monoclinic TiN4O12 (P21/c) | r2SCAN+rVV10 | net magnetic moment μ: 0.00 μB per atom